Calculations on a neutral vacancy on the carbon sublattice (v_C) in hexagonal MgV4AlC2 (P-6m2) (32-atom cell, chemical potentials of the pure elements) with SevenNet-0 (machine-learned potential) yield an energy of formation of 1.86 eV. Calculations on C substituting for N (site 4 of 7) in ScGa3Al3N7 (R3m) (14.3% C) with DFT-r2SCAN yield a calculated ε(lowest unoccupied) − ε(highest occupied) of 0.000 eV. Calculations on the (100) surface of Mg2Si (P4/nmm) (10.3 Å film) with r2SCAN+rVV10 (remark: doubtful: it includes the strain energy of another functional's geometry) yield a surface energy σ of 0.97 J/m^2. Calculations on a (10-11)-oriented trigonal Ba2SeH2 surface (P-3m1) (10.4 Å thick) with SCAN+rVV10 yield an electron affinity (EA) of 0.61 eV. Calculations on silver incorporated on the zinc sublattice (AgZn) in triclinic ZnInGa3 (P1) (1 out of 5) with r2SCAN+SOC (remark: doubtful: it includes the strain energy of another functional's geometry) yield a substitution energy of -0.07 eV. Calculations on a neutral arsenic antisite on the aluminum site (AsAl) (next to 2 As and 2 Sb) in monoclinic InAl3As3Sb (C2) (48-atom cell, chemical potentials of the pure elements) with rev-vdW-DF2 (remark: doubtful: it includes the strain energy of another functional's geometry) yield an energy of formation of 2.01 eV. Calculations on phosphorus incorporated on the nitrogen sublattice (PN) in rhombohedral Y5N (R-3m) (1 out of 4) with DFT-HSE06 (remark: doubtful: it includes the strain energy of another functional's geometry) yield a substitution energy of 0.43 eV. Calculations on a (110) thin film of AgBr (~14 Å thick, outermost Ag replaced by Rb) with DFT (LDA) yield an electron affinity (EA) of 0.70 eV.